{"compound": "Ra5Ni5F29", "space_group": "#1", "method": "r²SCAN+U", "crystal density [g/cc]": 5.85, "E_hull (compound itself excluded from the hull) [meV atom⁻¹]": 18}
{"compound": "LiLuS2", "space_group": "#166", "method": "r²SCAN+rVV10", "crystal density [g/cc]": 5.35, "E_hull (compound itself excluded from the hull) [meV atom⁻¹]": -82, "cohesive energy per atom [eV atom⁻¹]": 5.20}
{"compound": "N2S7O5", "space_group": "P1", "method": "r²SCAN+D4", "crystal density [g/cc]": 2.06}
{"compound": "Zr3Ni4Sb4", "space_group": "#121", "method": "GGA-PBE", "crystal density [g/cc]": 7.34, "E_hull (compound itself excluded from the hull) [meV atom⁻¹]": -43, "cohesive energy per atom [eV atom⁻¹]": 5.06}
{"compound": "Ca2PtCu", "space_group": "#38", "method": "r²SCAN", "crystal density [g/cc]": 6.09, "E_hull (compound itself excluded from the hull) [meV atom⁻¹]": 19, "cohesive energy per atom [eV atom⁻¹]": 4.05, "density of states at the Fermi energy [per eV per atom]": 0.33}
{"compound": "Ti2N2IF", "space_group": "#11", "method": "r²SCAN+rVV10", "crystal density [g/cc]": 4.44, "cohesive energy per atom [eV atom⁻¹]": 5.61}
{"compound": "YIr3Si2", "space_group": "#74", "method": "r²SCAN", "crystal density [g/cc]": 12.51, "cohesive energy per atom [eV atom⁻¹]": 6.85, "density of states at the Fermi energy [per eV per atom]": 0.23}
{"compound": "Cs2K2OsO4", "space_group": "C2/m", "method": "r²SCAN", "crystal density [g/cc]": 5.00, "cohesive energy per atom [eV atom⁻¹]": 3.92}
{"compound": "K2Pt5Cl12", "space_group": "#2", "method": "r²SCAN+rVV10", "crystal density [g/cc]": 5.32, "cohesive energy per atom [eV atom⁻¹]": 3.44}
{"compound": "Sr3Fe8Ge2As6", "space_group": "#35", "method": "r²SCAN", "crystal density [g/cc]": 5.50, "cohesive energy per atom [eV atom⁻¹]": 3.96, "density of states at the Fermi energy [per eV per atom]": 0.405}
{"compound": "Cs5(N3)Se2", "space_group": "#140", "method": "r²SCAN", "crystal density [g/cc]": 3.43, "E_hull (compound itself excluded from the hull) [meV atom⁻¹]": 74, "cohesive energy per atom [eV atom⁻¹]": 3.06}
{"compound": "Sb2Te2Se", "space_group": "P21/m", "method": "r²SCAN+rVV10", "crystal density [g/cc]": 5.97, "E_hull (compound itself excluded from the hull) [meV atom⁻¹]": 16, "cohesive energy per atom [eV atom⁻¹]": 2.84}
{"compound": "LiSrAs", "space_group": "#194", "system": "non-spin-polarized", "method": "r²SCAN", "crystal density [g/cc]": 3.95, "cohesive energy per atom [eV atom⁻¹]": 3.29}
{"compound": "Tl2MgSnSe4", "space_group": "#121", "method": "r²SCAN+rVV10", "crystal density [g/cc]": 6.54, "cohesive energy per atom [eV atom⁻¹]": 3.33}
{"compound": "Mn4CoNiGe4", "space_group": "#31", "method": "r²SCAN", "crystal density [g/cc]": 7.27, "E_hull (compound itself excluded from the hull) [meV atom⁻¹]": 27, "cohesive energy per atom [eV atom⁻¹]": 3.98, "density of states at the Fermi energy [per eV per atom]": 0.42}
{"compound": "CaBe(OH)4", "space_group": "#9", "method": "r²SCAN+rVV10", "crystal density [g/cc]": 2.41}
{"compound": "Mg2SnS4", "space_group": "#82", "method": "r²SCAN", "crystal density [g/cc]": 2.83, "E_hull (compound itself excluded from the hull) [meV atom⁻¹]": 69, "cohesive energy per atom [eV atom⁻¹]": 3.74, "measured": "Mg2SnS4 (orthorhombic, Pnma): density = 3.237 g/cm³ (single crystal, calculated from X-ray cell)"}
{"compound": "Rb2CuTaSe4", "space_group": "#70", "method": "r²SCAN", "crystal density [g/cc]": 4.82, "E_hull (compound itself excluded from the hull) [meV atom⁻¹]": 8, "cohesive energy per atom [eV atom⁻¹]": 4.06}
{"compound": "Gd3O4Br", "space_group": "#123", "method": "r²SCAN+rVV10", "crystal density [g/cc]": 7.35, "cohesive energy per atom [eV atom⁻¹]": 6.68}
{"compound": "BaCu2S2", "space_group": "#164", "method": "r²SCAN+rVV10", "crystal density [g/cc]": 5.52, "cohesive energy per atom [eV atom⁻¹]": 4.38}
{"compound": "AgCuF6", "space_group": "#148", "method": "GGA-PBE", "crystal density [g/cc]": 4.19, "E_hull (compound itself excluded from the hull) [meV atom⁻¹]": -12, "cohesive energy per atom [eV atom⁻¹]": 2.81}
{"compound": "Mn2Ir2Al", "space_group": "#123", "method": "r²SCAN", "crystal density [g/cc]": 12.56, "E_hull (compound itself excluded from the hull) [meV atom⁻¹]": 62, "cohesive energy per atom [eV atom⁻¹]": 5.46, "density of states at the Fermi energy [per eV per atom]": 0.34}
{"compound": "Zr3Ni2RhAl3", "space_group": "#189", "method": "r²SCAN", "crystal density [g/cc]": 6.48, "cohesive energy per atom [eV atom⁻¹]": 5.47, "density of states at the Fermi energy [per eV per atom]": 0.574}
{"compound": "KBe4As2Se2", "space_group": "#38", "method": "rev-vdW-DF2", "crystal density [g/cc]": 3.35, "E_hull (compound itself excluded from the hull) [meV atom⁻¹]": 89, "density of states at the Fermi energy [per eV per atom]": 0.24}
{"compound": "SrYMn2O6", "space_group": "#26", "method": "r²SCAN", "crystal density [g/cc]": 5.73, "E_hull (compound itself excluded from the hull) [meV atom⁻¹]": 5, "cohesive energy per atom [eV atom⁻¹]": 5.77, "density of states at the Fermi energy [per eV per atom]": 0.15}
{"compound": "MgAuGa", "space_group": "#62", "method": "r²SCAN", "crystal density [g/cc]": 8.94, "E_hull (compound itself excluded from the hull) [meV atom⁻¹]": -36, "cohesive energy per atom [eV atom⁻¹]": 3.10, "density of states at the Fermi energy [per eV per atom]": 0.30}
{"compound": "Li8Al", "space_group": "#164", "method": "GGA-PBE", "crystal density [g/cc]": 0.83, "cohesive energy per atom [eV atom⁻¹]": 1.86, "density of states at the Fermi energy [per eV per atom]": 0.45}
{"compound": "Ni3Zn2Al", "space_group": "P4/mmm", "method": "GGA-PBE", "crystal density [g/cc]": 7.63, "cohesive energy per atom [eV atom⁻¹]": 3.70, "density of states at the Fermi energy [per eV per atom]": 0.46}
{"compound": "Mn2OCl2", "space_group": "#70", "method": "r²SCAN+U", "crystal density [g/cc]": 3.57}
{"compound": "Y4SbO4Br", "space_group": "#65", "method": "r²SCAN+rVV10", "crystal density [g/cc]": 5.53, "E_hull (compound itself excluded from the hull) [meV atom⁻¹]": 2, "cohesive energy per atom [eV atom⁻¹]": 6.52}
{"compound": "LiBeSbO3", "space_group": "P-1", "method": "r²SCAN", "crystal density [g/cc]": 3.84, "E_hull (compound itself excluded from the hull) [meV atom⁻¹]": 16, "cohesive energy per atom [eV atom⁻¹]": 4.88}
{"compound": "CsLaTe2", "space_group": "#166", "method": "r²SCAN", "crystal density [g/cc]": 4.98, "E_hull (compound itself excluded from the hull) [meV atom⁻¹]": -104, "cohesive energy per atom [eV atom⁻¹]": 4.06}